First-principles data

| Compound | Symmetry | Theory | Surface formation energy [J/m2] |
|---|---|---|---|
| Ag₄TeS₅(001) surface | I4/m, No. 87 | DFT-r2SCAN | 0.3 |